We ran r2SCAN+SOC on Y substituting for La in fcc La [Fm-3m] (1 in 27) (remark: doubtful: it includes the strain energy of another functional's geometry) and found that its substitutional energy is -0.10 eV.

When Zn substituting for In in InGaAl3As5 [R3m] (1 in 4) is calculated with RPBE (remark: doubtful: it includes the strain energy of another functional's geometry), the substitutional energy is 0.23 eV.

When Cd substituting for Al (Cd_Al) in TiNb4AlC2 [P-6m2, No. 187] (site fraction 1/4) is calculated with SevenNet-l3i5 (machine-learned potential), the substitutional energy is 1.07 eV.

We ran PET-OMat-S (machine-learned potential) on Cu substituting for Pd (Cu_Pd) in BePdF6 [R-3, No. 148] (site fraction 1/4) and found that its substitutional energy is 1.13 eV.